DFT results

[DFT (r2SCAN)] β-ZrPt, (110) surface, terminated by ZrPt over ZrPt: E_vac − E_F = 3.70 eV
[DFT (r2SCAN)] SrCu2GeSi (space group No. 107), (101) surface, terminated by half a plane of Sr over Cu and Si: E_vac − E_F = 2.37 eV
[DFT (r2SCAN)] In3SeS3 (space group No. 217), (211) surface, terminated by 2 S over In3SeS3: E_vac − E_F = 4.75 eV
[r²SCAN+rVV10] terbium cobalt telluride (Tb6CoTe2) (space group No. 26), (001) surface, terminated by half a plane of Tb over Tb and Tb: E_vac − E_F = 3.20 eV
[DFT (r2SCAN)] ReAl6 (space group Cmcm), (110) surface, ending in Al over 2 Al: E_vac − E_F = 4.29 eV
[r²SCAN+rVV10] indium selenide (In3Se4) (space group No. 166), (0001) surface, terminated by Se over In: E_vac − E_F = 5.17 eV
[DFT (r2SCAN)] Ba-Sc-Pd-Ga compound BaScPd2Ga2 (space group No. 164), (10-11) surface, terminated by Sc over Pd: E_vac − E_F = 2.88 eV
[DFT (r2SCAN)] zirconium sulfide (Zr2S) (space group No. 58), (100) surface, terminated by half a plane of S over Zr, S, Zr, Zr, Zr, ZrS, Zr, Zr, ZrS, Zr, Zr, Zr, S, Zr and 2 S: E_vac − E_F = 3.97 eV
[DFT (r2SCAN)] CsCl-type VMn, (110) surface, terminated by VMn over VMn: E_vac − E_F = 4.51 eV
[DFT (r2SCAN)] nickel rhodium sulfide (Ni2RhS4) (space group No. 74), (101) surface, terminated by Ni over Ni and 3 S: E_vac − E_F = 4.42 eV
[DFT (r2SCAN)] calcium palladium germanide (Ca2Pd3Ge) (space group No. 166), (01-12) surface, terminated by half a plane of PdGe over Ca: E_vac − E_F = 3.45 eV
[DFT (r2SCAN)] Zr-Au-Al compound Zr3Au2Al (space group No. 227), (100) surface, terminated by 4 Zr over Zr: E_vac − E_F = 3.42 eV